According to AM05, IrRu3 (space group Pm-3m) has a heat of formation of 0.02 eV atom⁻¹.